DFT results

TiB12 (space group Fm-3m)
functional: r2SCAN meta-GGA
formation enthalpy: -0.1 eV per atom

Cs2RhI5 (space group P4/mmm)
functional: WC
remark: doubtful: it includes the strain energy of another functional's geometry
formation enthalpy: -1.2 eV per atom

NaCa3Ta2O9 (space group P-3m1)
functional: MACE-MPA-0 (machine-learned potential)
formation enthalpy: -2.8 eV per atom

PbRu2S6 (space group P-31m)
functional: DFT-LDA
remark: doubtful: it includes the strain energy of another functional's geometry
formation enthalpy: -0.4 eV per atom